Simulation summary

DFT (r2SCAN) run on trigonal ScAgAu2Al2 (P-3m1) (remark: metallic, and in good metals electrons carry most of the heat) finished: Pugh's ratio B/G = 2.57, longitudinal wave speed c_L = 4.26 km s⁻¹, transverse acoustic velocity = 2.15 km s⁻¹, average sound velocity = 2.42 km s⁻¹, Debye temperature T_D = 278 K, minimum phonon thermal conductivity = 0.71 W/(m·K)
DFT (r2SCAN) run on monoclinic Pt4CuGa (C2/m) (remark: metallic, and in good metals electrons carry most of the heat) finished: Pugh's ratio B/G = 3.44, longitudinal wave speed c_L = 4.28 km s⁻¹, transverse acoustic velocity = 1.96 km s⁻¹, average sound velocity = 2.21 km s⁻¹, Debye temperature T_D = 271 K, minimum phonon thermal conductivity = 0.77 W/(m·K)
DFT (r2SCAN) run on monoclinic Sc2Hf (C2/m) (remark: metallic, and in good metals electrons carry most of the heat) finished: Pugh's ratio B/G = 1.54, longitudinal wave speed c_L = 4.61 km s⁻¹, transverse acoustic velocity = 2.72 km s⁻¹, average sound velocity = 3.01 km s⁻¹, Debye temperature T_D = 312 K, minimum phonon thermal conductivity = 0.68 W/(m·K)
r²SCAN+rVV10 run on monoclinic C12H16Br2N2Na2O7S2 (C2) finished: Pugh's ratio B/G = 1.83, longitudinal wave speed c_L = 3.38 km s⁻¹, transverse acoustic velocity = 1.90 km s⁻¹, average sound velocity = 2.11 km s⁻¹, Debye temperature T_D = 283 K, minimum phonon thermal conductivity = 0.81 W/(m·K)
DFT (r2SCAN) run on Rh2MoO6 (P-31m) finished: Pugh's ratio B/G = 2.27, longitudinal wave speed c_L = 7.72 km s⁻¹, transverse acoustic velocity = 4.07 km s⁻¹, average sound velocity = 4.55 km s⁻¹, Debye temperature T_D = 621 K, minimum phonon thermal conductivity = 1.9 W/(m·K)
DFT (r2SCAN) run on orthorhombic Ba4Zn3Al (Pmm2) (remark: metallic, and in good metals electrons carry most of the heat) finished: Pugh's ratio B/G = 2.15, longitudinal wave speed c_L = 2.89 km s⁻¹, transverse acoustic velocity = 1.55 km s⁻¹, average sound velocity = 1.73 km s⁻¹, Debye temperature T_D = 157 K, minimum phonon thermal conductivity = 0.31 W/(m·K)
DFT (r2SCAN) run on monoclinic PtCu6Zn2 (C2/m) (remark: metallic, and in good metals electrons carry most of the heat) finished: Pugh's ratio B/G = 3.21, longitudinal wave speed c_L = 4.65 km s⁻¹, transverse acoustic velocity = 2.18 km s⁻¹, average sound velocity = 2.46 km s⁻¹, Debye temperature T_D = 316 K, minimum phonon thermal conductivity = 0.94 W/(m·K)
DFT (r2SCAN) run on Y2CoRu3 (R-3m) (remark: metallic, and in good metals electrons carry most of the heat) finished: Pugh's ratio B/G = 4.25, longitudinal wave speed c_L = 4.83 km s⁻¹, transverse acoustic velocity = 2.05 km s⁻¹, average sound velocity = 2.31 km s⁻¹, Debye temperature T_D = 267 K, minimum phonon thermal conductivity = 0.75 W/(m·K)